First-principles data

According to DFT-r2SCAN, K3U2HfS6 in C2/m has a mean K Bader volume of 20.8 Å³, a mean U Bader volume of 21.6 Å³, a mean Hf Bader volume of 13.6 Å³ and a mean S Bader volume of 30.7 Å³.
At the DFT-r2SCAN level, LaY5P6 in C2/m shows a volume-normalised absorption cross-section of a small spherical particle in water over 400–700 nm of 12 μm²/μm³ and a volume-normalised absorption cross-section of a small spherical particle in water over 700–1350 nm of 4.2 μm²/μm³.
At the DFT-r2SCAN level, ordered Ba0.5Ca0.5TiN2 in P4mm shows a 5p-projected electron count per Ba site in the occupied bands of 5.9, a mean energy of the filled barium 5p states measured from the valence band edge of -11.51 eV, a 3d-projected electron count per Ti site in the occupied bands of 2.3, a mean energy of the filled titanium 3d states measured from the valence band edge of -2.71 eV, a 2p-projected electron count per N site in the occupied bands of 4.4 and a mean energy of the filled nitrogen 2p states measured from the valence band edge of -2.16 eV.
According to DFT-r2SCAN, Y2Cu15Al2 in R-3m has a bare Drude plasma energy of 4.79 eV, a minimum unscreened plasma energy over polarizations of 4.67 eV, a lowest-energy plasmon of 12.53 eV, a Q_LSP (−ε′/ε″) at 633 nm of 0.97, an opaque-surface solar absorptance α_sol of 25 % and a daylight transmittance of a 10 nm film of 33 %.